{"compound": "MoV2S6", "space_group": "R-3", "system": "under uniaxial strain of +0.8% in the [11-20] direction", "method": "LDA", "V/N [Å3/atom]": 16.0}
{"compound": "Zr2N2O", "space_group": "C2/m", "method": "HISS", "theoretical direct band gap [eV]": 3.608}